First-principles data

Task: estimate the HSE06+D3 result for C5N4 in R3c (+3% biaxial strain in the (11-20) plane).
Answer: volume 15.9 Å3/atom

Task: estimate the DFT-PBEsol result for intermetallic TaMoNiAl in F-43m.
Answer: volume 14.5 Å3/atom

Task: estimate the SevenNet-l3i5 (machine-learned potential) result for the tantalum vanadium boride TaV₃B₄ in Cm (Cm atomic arrangement).
Answer: volume 9.8 Å3/atom

Q: What does SevenNet-l3i5 (machine-learned potential) give for TiCo6Al6 in Immm (-1% biaxial strain in the (001) plane)?
A: The volume is 12.7 Å3/atom.